Calculated properties

isolated Cl adatom on W(110) by r2SCAN+rVV10 → distance to the nearest W atom (at the easiest hop's saddle) 2.49 Å, height above the clean surface's outermost atom (at the easiest hop's saddle) 2.11 Å, Bader charge (at the easiest hop's saddle) -0.61 e, magnitude of its Hirshfeld spin moment (at the easiest hop's saddle) 0.00 μB